Simulation summary

When the band of the O-H stretch of hydrogen-bonded OH2 bonded to Y (one mode per cell) at the reacting site before the step Y-O-H* + HfCl4 → Y-O-HfCl3* + HCl (earlier: YCp3 binds at O-H and loses Cp as CpH, then H2O replaces the grafted group's Cp with OH, releasing CpH (twice)) on α-cristobalite SiO$_{2}$(101) surface with 4.9 single silanol groups per nm² (1.6 nm² cell) is calculated with rev-vdW-DF2 (remark: one OH had gained or lost an atom beforehand, which the equation doesn't show), the average bond length for the stretching mode is 1.006 angstrom. We ran r²SCAN+rVV10 on the band of the Mo-F stretch of F bonded to Mo (mixed with the Al-O stretch of OH bonded to two Al; one mode per cell) at the reacting site before the step O-H* + (O)2MoF4* → (O)3MoF3* + HF (earlier: MoF6 binds at O-H and loses F as HF, then the grafted group loses F as HF to another O-H) on hydroxylated α-Al$_{2}$O$_{3}$(0001) slab bearing 15.3 bridging OH per square nanometer of surface (1.4 nm² cell) and found that its average bond length for the stretching mode is 1.911 angstrom and its bond-parallel Cartesian force constant k$_{∥}$ between the two bonded atoms is 15.5 eV/Å².